DFT results

rev-vdW-DF2//r2SCAN+rVV10 run on H/Si(100)-(2×1) at one H per dimer atom, reaction SiHCl3 → SiHCl2* + Cl* (opening one of the surface's Si-Si bonds), cell footprint 1.18 nm² (remark: r2SCAN+rVV10 missed its lab check on barriers; a lower path may exist) finished: activation barrier (from the adsorbed state) = 2.27 eV, transition-state energy (relative to the separated reactants) = 1.97 eV
r2SCAN+rVV10 run on hydroxylated (101) face of α-cristobalite (SiO₂) bearing 4.9 Q³ silanols per nm², etch step (*O)SiF3 + COF2(g) → *OCOF + SiF4(g) (COF2 breaking the last Si-O back bond; once the site has reacted with 2 HF), computational cell spanning 1.63 nm² in the surface plane (remark: this method missed its lab check on barriers) finished: activation barrier (from the adsorbed state) = 2.17 eV, transition-state energy (relative to the separated reactants) = 1.77 eV, reverse barrier (from the adsorbed products) = 2.35 eV, overall barrier (largest rise from any state to a later one, desorption included) = 2.17 eV